First-principles data

When Al5Zn2Ba (No. 71) is calculated with r2SCAN, the 44 component of the elastic stiffness tensor in Voigt notation is 37.2 GPa, the 55 component of the elastic stiffness tensor in Voigt notation is 50.8 GPa and the 66 component of the elastic stiffness tensor in Voigt notation is 51.2 GPa.
We ran r2SCAN on In4AuAg (No. 123) and found that its 11 component of the elastic stiffness tensor in Voigt notation is 91.5 GPa, its 12 component of the elastic stiffness tensor in Voigt notation is 41.9 GPa, its 13 component of the elastic stiffness tensor in Voigt notation is 50.0 GPa, its 33 component of the elastic stiffness tensor in Voigt notation is 80.2 GPa, its 44 component of the elastic stiffness tensor in Voigt notation is 23.8 GPa and its 66 component of the elastic stiffness tensor in Voigt notation is 15.3 GPa.
We ran r2SCAN on Sr4Mg3Rh2 (C2/m) and found that its 46 component of the elastic stiffness tensor in Voigt notation is -5.3 GPa.
When GaPt2ScCa (No. 119) is calculated with r2SCAN, the 11 component of the elastic stiffness tensor in Voigt notation is 119 GPa, the 12 component of the elastic stiffness tensor in Voigt notation is 89.1 GPa, the 13 component of the elastic stiffness tensor in Voigt notation is 87.5 GPa, the 33 component of the elastic stiffness tensor in Voigt notation is 186 GPa, the 44 component of the elastic stiffness tensor in Voigt notation is 20.0 GPa and the 66 component of the elastic stiffness tensor in Voigt notation is 51.4 GPa.
When C34H30N2NiO12 (No. 2) is calculated with r2SCAN+rVV10, the 24 component of the elastic stiffness tensor in Voigt notation is -6.4 GPa, the 25 component of the elastic stiffness tensor in Voigt notation is 1.8 GPa, the 26 component of the elastic stiffness tensor in Voigt notation is 6.1 GPa, the 34 component of the elastic stiffness tensor in Voigt notation is -8.7 GPa, the 35 component of the elastic stiffness tensor in Voigt notation is 7.9 GPa and the 36 component of the elastic stiffness tensor in Voigt notation is -4.2 GPa.
We ran r2SCAN on Nb5Au2 (I4/mmm) and found that its 11 component of the elastic stiffness tensor in Voigt notation is 240 GPa, its 12 component of the elastic stiffness tensor in Voigt notation is 163 GPa, its 13 component of the elastic stiffness tensor in Voigt notation is 140 GPa, its 33 component of the elastic stiffness tensor in Voigt notation is 270 GPa, its 44 component of the elastic stiffness tensor in Voigt notation is 18.5 GPa and its 66 component of the elastic stiffness tensor in Voigt notation is 63.8 GPa.
We ran r2SCAN on NiCo3La2Si4 (No. 115) and found that its 11 component of the elastic stiffness tensor in Voigt notation is 229 GPa, its 12 component of the elastic stiffness tensor in Voigt notation is 52.3 GPa, its 13 component of the elastic stiffness tensor in Voigt notation is 87.0 GPa, its 33 component of the elastic stiffness tensor in Voigt notation is 141 GPa, its 44 component of the elastic stiffness tensor in Voigt notation is 98.9 GPa and its 66 component of the elastic stiffness tensor in Voigt notation is 80.1 GPa.
We ran r2SCAN on AlGaAg2 (No. 25) and found that its 11 component of the elastic stiffness tensor in Voigt notation is 149 GPa, its 12 component of the elastic stiffness tensor in Voigt notation is 74.9 GPa, its 13 component of the elastic stiffness tensor in Voigt notation is 62.0 GPa, its 22 component of the elastic stiffness tensor in Voigt notation is 123 GPa, its 23 component of the elastic stiffness tensor in Voigt notation is 70.8 GPa and its 33 component of the elastic stiffness tensor in Voigt notation is 167 GPa.
When SrMg2IrZn (P4/mmm) is calculated with r2SCAN, the 11 component of the elastic stiffness tensor in Voigt notation is 137 GPa, the 12 component of the elastic stiffness tensor in Voigt notation is 10.5 GPa, the 13 component of the elastic stiffness tensor in Voigt notation is 22.1 GPa, the 33 component of the elastic stiffness tensor in Voigt notation is 154 GPa, the 44 component of the elastic stiffness tensor in Voigt notation is 7.9 GPa and the 66 component of the elastic stiffness tensor in Voigt notation is 1.9 GPa.
We ran r2SCAN+U on Mn3Ni2O8 (No. 12) and found that its 11 component of the elastic stiffness tensor in Voigt notation is 216 GPa, its 12 component of the elastic stiffness tensor in Voigt notation is 84.6 GPa, its 13 component of the elastic stiffness tensor in Voigt notation is 99.8 GPa, its 22 component of the elastic stiffness tensor in Voigt notation is 379 GPa, its 23 component of the elastic stiffness tensor in Voigt notation is 111 GPa and its 33 component of the elastic stiffness tensor in Voigt notation is 328 GPa.
When K4Er(P3O9)2Cl·3H2O (No. 176) is calculated with r2SCAN, the 11 component of the elastic stiffness tensor in Voigt notation is 33.9 GPa, the 12 component of the elastic stiffness tensor in Voigt notation is 12.9 GPa, the 13 component of the elastic stiffness tensor in Voigt notation is 25.0 GPa, the 33 component of the elastic stiffness tensor in Voigt notation is 96.1 GPa and the 44 component of the elastic stiffness tensor in Voigt notation is 23.2 GPa.
We ran r2SCAN on Rh3RuLa2As4 (No. 115) and found that its 11 component of the elastic stiffness tensor in Voigt notation is 222 GPa, its 12 component of the elastic stiffness tensor in Voigt notation is 103 GPa, its 13 component of the elastic stiffness tensor in Voigt notation is 112 GPa, its 33 component of the elastic stiffness tensor in Voigt notation is 223 GPa, its 44 component of the elastic stiffness tensor in Voigt notation is 71.9 GPa and its 66 component of the elastic stiffness tensor in Voigt notation is 62.8 GPa.